Computed values

Rh substituting for Mo in free-standing monolayer 2H-MoTe2 | rev-vdW-DF2 (remark: not checked against measurements) | E_form (neutral, vs. fcc Rh and bcc Mo) 1.25 eV
a vacancy of Se in free-standing monolayer 1T-PtSe2 | HSE06 (remark: depends on the cell's size; a hybrid suits the metal reservoir poorly; not checked against measurements) | E_f(q = 0), referenced to bulk Se 2.09 eV | formation energy of the neutral defect under Pt-rich conditions 1.31 eV | formation energy of the neutral defect under Se-rich conditions 2.09 eV
substitutional NO on the S site in a freestanding 2H-MoS2 monolayer | HSE06 (remark: the same atoms are lower as another defect; a lower bound, as the guest's own compounds aren't counted; not checked against measurements) | neutral-defect formation energy (molybdenum-rich, N from gaseous N2, O from gaseous O2) 0.33 eV | neutral-defect formation energy (sulfur-rich, N from gaseous N2, O from gaseous O2) 1.79 eV
Ga on B's site in free-standing monolayer h-BN | r2SCAN+rVV10 (remark: depends on the cell's size; not checked against measurements) | formation enthalpy of the neutral defect relative to solid Ga and α-B 4.28 eV
Ge substituting for Mo in free-standing monolayer 2H-MoSe2 | rev-vdW-DF2 (remark: not checked against measurements) | formation energy when neutral (from diamond-structure Ge and bcc Mo) 4.28 eV
Y substituting for W in free-standing monolayer 2H-WS2 | HSE06 (remark: not checked against measurements) | ΔH_f(q = 0) vs hcp Y and bcc W 1.12 eV
monolayer puckered GeS (free-standing) containing In_Ge | HSE06 (remark: a lower bound, as the guest's own compounds aren't counted; not checked against measurements) | ΔH_f(q = 0), Ge-rich, In referenced to its elemental solid 0.19 eV | ΔH_f(q = 0), S-rich, In referenced to its elemental solid -0.25 eV
Se-site Sb in free-standing InSe single layer | r2SCAN+rVV10 (remark: a lower bound, as the guest's own compounds aren't counted; not checked against measurements) | ΔH_f(q = 0), In-rich, Sb referenced to its elemental solid 1.06 eV | ΔH_f(q = 0), Se-rich, Sb referenced to its elemental solid 2.26 eV